{"formula": "Ge2Pd3RuSi2", "sg": "No. 6", "xc": "HSE06", "remark": "doubtful: it includes the strain energy of another functional's geometry", "energy relative to the composition-weighted average of RuPd3Ge4 and RuPd3Si4 in their Pm forms [meV atom⁻¹]": 23.86}
{"formula": "Ge3Pd3RuSi", "sg": "No. 6", "xc": "HSE06", "remark": "doubtful: it includes the strain energy of another functional's geometry", "energy relative to the composition-weighted average of RuPd3Ge4 and RuPd3Si4 in their Pm forms [meV atom⁻¹]": 11.61}